Calculated properties

- Mg6CuGa2 in P-62m, neutral magnesium-site vacancy (V_Mg) (12-fold site), 27-atom cell, from the pure elements: PET-MAD-S 1.6 (machine-learned potential) energy of formation 1.17 eV
- alpha-Y2Si2O7, neutral oxygen-site vacancy (V_O) (site 10 of 14), 44-atom cell, from the pure elements: mBEEF energy of formation 6.37 eV
- CaMg2MnSe4 in Fmmm, neutral Ca vacancy, 32-atom cell, from the pure elements: LDA (remark: doubtful: it includes the strain energy of another functional's geometry) energy of formation 4.56 eV
- TiRhPdGa in I-4m2, neutral titanium-on-gallium antisite (Ti_Ga), 32-atom cell, from the pure elements: PET-MAD-S 1.6 (machine-learned potential) energy of formation 0.88 eV
- Zr3C2 in R-3m, neutral carbon-site vacancy (V_C), 35-atom cell, C-rich: r2SCAN energy of formation 2.73 eV
- YCu3Ga2 in Cmmm, neutral yttrium-site vacancy (V_Y), 36-atom cell, from the pure elements: PET-MAD-S 1.6 (machine-learned potential) energy of formation 3.98 eV
- Ni6AlTe2 in Cm, neutral Al vacancy, 36-atom cell, from the pure elements: PET-MAD-S 1.6 (machine-learned potential) energy of formation 4.11 eV
- ordered MgIn4.5Ga0.5 in P4/mmm, neutral native magnesium interstitial (Mg_i), 24-atom cell, from the pure elements: MACE-MPA-0 (machine-learned potential) energy of formation 0.18 eV
- Ca4Sb2S in I-42d, neutral native calcium interstitial (Ca_i), 28-atom cell, from the pure elements: r2SCAN+D3(BJ)-ATM energy of formation 3.28 eV
- W5AlN6 in P3m1, neutral tungsten-site vacancy (V_W) (site 1 of 5), 48-atom cell, from the pure elements: r2SCAN energy of formation 1.41 eV
- TaRu3B in Pm-3m, neutral Ta vacancy, 35-atom cell, from the pure elements: PBEsol energy of formation 4.98 eV
- Ti2Sn2SSe7 in P3m1, neutral native selenium interstitial (Se_i), 36-atom cell, from the pure elements: r2SCAN+D3(BJ) (remark: doubtful: the cells may differ in a second way, such as a distortion that only some of them made, so their differences needn't come from the stated change) energy of formation 1.67 eV
- Zr4C3P in P63/mmc, neutral carbon-site vacancy (V_C) (site 1 of 2), 48-atom cell, from the pure elements: HSE06 (remark: doubtful: it includes the strain energy of another functional's geometry) energy of formation 1.58 eV
- BaLaRu2Ge2 in P4mm, neutral germanium-site vacancy (V_Ge) (site 1 of 2), 24-atom cell, from the pure elements: PET-OMAD-S (machine-learned potential) energy of formation 3.32 eV
- W3MoSSe7 in Pm, neutral selenium-site vacancy (V_Se) (site 3 of 7), 24-atom cell, from the pure elements: rVV10 energy of formation 2.82 eV
- Y2Sc3InN6 in C2, neutral yttrium-on-scandium antisite (Y_Sc) (site 1 of 3), 36-atom cell, from the pure elements: PET-OMat-S (machine-learned potential) energy of formation 0.41 eV
- Nb2Pt9Au in P4/mmm, neutral platinum-on-niobium antisite (Pt_Nb), 24-atom cell, from the pure elements: PET-OMAD-S (machine-learned potential) energy of formation 2.59 eV
- ThTl2F6 in P-62m, neutral native thallium interstitial (Tl_i), 27-atom cell, from the pure elements: r2SCAN (remark: doubtful: the cell, or its vacuum, may be too small for this result) energy of formation 1.91 eV
- PdAg2F6 in P-31m, neutral fluorine-site vacancy (V_F), 27-atom cell, from the pure elements: r2SCAN energy of formation 2.82 eV
- SnGe9Si2 in Cm, neutral Sn-on-Si antisite (site 2 of 2), 36-atom cell, from the pure elements: LDA (remark: doubtful: it includes the strain energy of another functional's geometry) energy of formation 0.03 eV
- ScInGa2N4 in C2/m, neutral nitrogen-site vacancy (V_N) (next to 3 Ga, 1 In and 2 Sc), 32-atom cell, from the pure elements: HSE06 (remark: doubtful: it includes the strain energy of another functional's geometry) energy of formation 3.13 eV
- Li2Cd2PSb in R3m, neutral lithium-on-cadmium antisite (Li_Cd) (next to 6 Li, 3 P and 1 Sb), 24-atom cell, from the pure elements: PBEsol+D3 (remark: doubtful: it includes the strain energy of another functional's geometry) energy of formation -0.55 eV
- La3Co2Sn7 in P2/m, neutral tin-on-cobalt antisite (Sn_Co), 24-atom cell, from the pure elements: r2SCAN+rVV10 (remark: doubtful: it includes the strain energy of another functional's geometry) energy of formation 1.50 eV
- In3PAs2 in P21, neutral indium-site vacancy (V_In) (site 2 of 3), 24-atom cell, from the pure elements: OFR2 (remark: doubtful: it includes the strain energy of another functional's geometry) energy of formation 3.97 eV
- In3Ga4AsSb6 in P1, neutral In vacancy (site 2 of 3), 28-atom cell, from the pure elements: r2SCAN (remark: doubtful) energy of formation 2.75 eV
- Mg7Sb in P-6m2, neutral magnesium-site vacancy (V_Mg) (site 1 of 3), 48-atom cell, Mg-rich: LDA (remark: doubtful: it includes the strain energy of another functional's geometry) energy of formation 0.87 eV
- Ga7PAs6 in Cm, neutral gallium-site vacancy (V_Ga) (site 4 of 7), 42-atom cell, from the pure elements: SOGGA (remark: doubtful: it includes the strain energy of another functional's geometry) energy of formation 3.15 eV
- Ba2Ca2As2O in I4/mmm, neutral arsenic-site vacancy (V_As), 35-atom cell, from the pure elements: r2SCAN energy of formation 4.36 eV
- Mn3WO6 in R-3, neutral manganese-site vacancy (V_Mn), 40-atom cell, from the pure elements: r2SCAN (remark: not the ground state; doubtful) energy of formation 2.22 eV
- SrHfO3 in R-3, neutral Sr vacancy, 30-atom cell, from the pure elements: vdW-DF2 (remark: doubtful: it includes the strain energy of another functional's geometry) energy of formation 9.22 eV
- Ca2Pt7CuP3 in I-4m2, neutral interstitial hydrogen (H_i), 26-atom cell, from the pure elements: HSE06 (remark: doubtful: it includes the strain energy of another functional's geometry) energy of formation 0.64 eV
- GaAlB2P4 in Cm, neutral phosphorus-site vacancy (V_P) (site 3 of 4), 32-atom cell, from the pure elements: PBEsol energy of formation 3.73 eV